First-principles data

r²SCAN+rVV10 predicts that one monolayer of SiGeS₂ in the SnS structure type, oriented with Si,S above and Ge,S below (second-lowest form kept from a search in a 2×2 cell, on the polar form's lattice, space group P1) (remark: not checked against measurements; the gap closes away from the polar form, so it's sensitive to the k-mesh; only roughly relaxed, and may have returned to the polar or another known form) has an E_tot w.r.t. the polar form of -33.00 meV per 4-atom cell. r2SCAN meta-GGA gives monolayer SnTe in the SnS structure (at -2% strain along the zigzag axis with the other axis held, in a form that is relaxed from a start with the two planes slid opposite ways, and the metals close together between the chalcogens, on the polar form's lattice) (remark: not checked against measurements) an E_tot w.r.t. the polar form of 91.20 meV per 4-atom cell.